DFT results

formula, space group, theory, result
Cu2GeSe2Te, Imm2, MACE-MPA-0 (machine-learned potential), lowest optical-branch frequency at the BZ center (negative for an imaginary mode) 53.25 cm^-1
Ca4Mg, P-42_1c, HISS, N(E) within ~0.2 eV of EF 0.797 states/eV per atom